Calculated properties

When the reaction O-H* + SiHCl3 → O-SiHCl2* + HCl on non-crystalline SiO2 with 4.1 surface OH groups per square nanometer (1.45 nm² supercell) is calculated with HSE06-D3(BJ)//r2SCAN+rVV10 (remark: r2SCAN+rVV10 missed its lab check on barriers; one patch of a glass that a learned potential made; the reference surface relaxed to a lower form; the slab has a lower form), the transition-state energy referenced to the reactants at infinite separation is 0.15 eV.